Calculated properties

Calculations on a Pd dopant on a Zn site (Pd_Zn) in wurtzite ZnO (charge +2, spin 1, about C3v symmetry, nucleus: Zn with 4 O at 1.94 to 2.01 Å, 3.37 Å from the atom with the most spin, mean of 6 alike) with HSE (remark: the isotropic part lacks core polarization) yield a principal ⁶⁷Zn hyperfine value (smallest in size) of -2.08 MHz, a principal ⁶⁷Zn hyperfine value (middle in size) of -3.61 MHz and a principal ⁶⁷Zn hyperfine value (largest in size) of -4.83 MHz.
Calculations on a Zn–N defect pair (Zn_In–N_O) in bixbyite In2O3 (charge -1, spin 1/2, on the In site with 6 O at a mean 2.19 Å, about C1 symmetry, nucleus: Zn with 5 O at 2.01 to 2.22 Å, part of the defect, 2.63 Å from the atom with the most spin) with HSE (remark: the isotropic part lacks core polarization) yield a principal ⁶⁷Zn hyperfine value (smallest in size) of -9.19 MHz, a principal ⁶⁷Zn hyperfine value (middle in size) of -14.4 MHz and a principal ⁶⁷Zn hyperfine value (largest in size) of -14.9 MHz.